Q: What does r²SCAN+rVV10 give for monoclinic Cs2SbAs2 (C2/m, monoclinic)?
A: The total magnetic moment per atom is 0.00 μB per atom.

Q: What does HSE06 hybrid DFT give for tetragonal PbIF (P4/nmm, tetragonal)?
A: The total magnetic moment per atom is 0.00 μB per atom.

Task: estimate the G0W0 with spin-orbit coupling result for Cs2AuF (Pmmm).
Answer: computed band gap 3.33 eV

Q: What does PBEsol, from the optical spectrum give for cubic LuYAu2 (Fm-3m, cubic) (wavelength: 633, thickness: 10)?
A: The plasma frequency ωp of the free electrons is 5.33 eV.